Formula & Symmetry & System & Functional & Remark & Result \\
\hline
Sr₂Ag₄BiSb₃ & C222, no. 21 & As_Sb center (4-fold site), substituted fraction x = 1/9 & TM & doubtful & mean density of states in a window of roughly ±0.4 eV centred on EF 0.249 states/eV per atom \\
Zr₂TaWSi₂ & Pmn2₁, no. 31 & - & BLYP & - & mean density of states in a window of roughly ±0.4 eV centred on EF 0.326 states/eV per atom \\
FePt₄PdP & P4/mmm, no. 123 & - & DFT-PBEsol & not the ground state & mean density of states in a window of roughly ±0.4 eV centred on EF 0.629 states/eV per atom; spin polarization around the Fermi energy -53.55 %; largest local magnetic moment (spin contribution) 3.380 Bohr magnetons \\
HfRh₂Ga & I4/mmm, no. 139 & Pt_Rh center, substituted fraction x = 1/16 & DFT (LDA) & - & mean density of states in a window of roughly ±0.4 eV centred on EF 0.317 states/eV per atom \\